First-principles data

DFT-r2SCAN run on TaMo2O6(110) surface (P42/mnm) finished: ionization energy = 5.3 eV
G0W0 with spin-orbit coupling run on Sr2Nb2O7 (P21) finished: computed E_g = 4.8 eV [experiment: Sr2Nb2O7 (phase not stated): band gap 3.9 eV (indirect, with tail to 3.4 eV, photoelectrolysis quantum efficiency)]
DFT-r2SCAN run on LaAg2Si2 (I4/mmm) finished: ρ = 6.90 g/cm3, energy relative to competing phases = -26 meV/atom, crystal binding energy relative to isolated atoms = 4.29 eV/atom, DOS(E_F) = 0.25 per eV per atom
PBEsol+DMFT at 600 K with a fixed double counting, paramagnetic run on Heusler Ru2FeSi finished: DMFT spectral gap in the paramagnetic state = 0.0 eV, largest DMFT instantaneous on-site magnetic moment (z component) = 2.88 μ_B, largest long-time local moment (z component, paramagnetic DMFT) = 2.68 μ_B
DFT-r2SCAN run on Zr5Mo (C2/m) finished: ρ = 7.00 g/cm3, energy relative to competing phases = 59 meV/atom, crystal binding energy relative to isolated atoms = 5.65 eV/atom, DOS(E_F) = 1.18 per eV per atom
DFT-r2SCAN run on LiAlO2 (I-42d) finished: shear elastic modulus = 60 GPa, tensile modulus = 150 GPa
DFT-r2SCAN run on Ni21B6Sb2 (Fm-3m) finished: shear elastic modulus = 79 GPa, tensile modulus = 213 GPa
DFT-r2SCAN run on LaRuGe3 (I4mm) finished: volume per atom = 20 Å³/atom